wurtzite AlN with Sr on 8.33% of the cation sites and Sn on 8.33% of the cation sites, stress-free, one quasi-random Al40Sr4Sn4N48 cell / LDA (remark: the same calculation in r2SCAN+rVV10 missed its lab check) / electromechanical coupling kt² 6.4 %
anion-substituted wurtzite Al₀.₇₅Sc₀.₂₅N with 2.08 C and 2.08 O atoms per 100 anion sites, stress-free, one quasi-random Al36Sc12CN46O cell / PBEsol (remark: the same calculation in r2SCAN+rVV10 missed its lab check) / electromechanical coupling kt² 19.4 %
w-AlN:Sc with Sc at 16.7% of cation sites, (0001) film at +1% biaxial strain, one quasi-random Al40Sc8N48 cell / PBEsol (remark: the same calculation in r2SCAN+rVV10 missed its lab check) / electromechanical coupling kt² 18.5 %
w-AlN:Ga with Ga at 33.3% of cation sites, stress-free, one quasi-random Al32Ga16N48 cell / r²SCAN+rVV10 (remark: this method missed its lab check) / electromechanical coupling kt² 4.1 %